Simulation summary

formula & theory & E$_{v}$(film) - E$_{v}$(substrate) [eV] & E$_{c}$(film) - E$_{c}$(substrate) [eV] \\
\hline
tetragonal Cs$_{2}$HgO$_{2}$(001)/rock-salt MgO(100) heterostructure & r²SCAN+rVV10 with HSE06 band edges & 1.90 & -1.38 \\
I-42d CuGaS2(110) on I-42d ZnGeP2(110) & r²SCAN+rVV10 with HSE06 band edges & -0.325 & -0.00915 \\